## theta-Al2O3 (space group C2/m, monoclinic), Vac_O–Mg_Al complex, charge 0, spin 1/2, on the O site with 3 Al at a mean 1.83 Å and the Al site with 6 O at a mean 1.93 Å, about C1 symmetry, nucleus: O with 3 Al at 1.77 to 1.85 Å, 3.42 Å from the atom with the most spin
PBEsol on HSE06 geometries results
remark: this charge is never the stable one
¹⁷O A_iso: -16.9 MHz
uniaxial hyperfine constant b of the oxygen-17 nucleus (A∥ = a + 2b): -2.72 MHz
¹⁷O quadrupole coupling constant: 4.02 MHz
Voronoi spin population of the atom: 0.027 electrons

## HfO2 (space group Pca21), Si on Hf's site next to a vacancy of O, charge -3, spin 1/2, on the O site with 3 Hf at a mean 2.10 Å, about C1 symmetry, nucleus: O with 3 Hf at 2.06 to 2.11 Å, 2.93 Å from the atom with the most spin
HSE06 results
remark: the electron may be partly the host's own
¹⁷O A_iso: -15.9 MHz
uniaxial hyperfine constant b of the oxygen-17 nucleus (A∥ = a + 2b): -1.40 MHz
Voronoi spin population of the atom: 0.022 electrons
atomic s spin population ρ_s (PAW sphere): 0.002 electrons
N_p↑ − N_p↓ in the atom's PAW sphere: 0.006 electrons